Computed values

[PBEsol] isolated Sn adatom on Cl-terminated Si(100)-(2×1) (one Cl per dimer atom) (remark: the same calculation in r2SCAN+rVV10 missed its lab check on barriers; the adatom is metastable, as it's lower once it enters or rearranges the surface): hopping diffusion barrier in the easiest direction = 0.967 eV, hopping diffusion barrier in the second easiest direction = 1.008 eV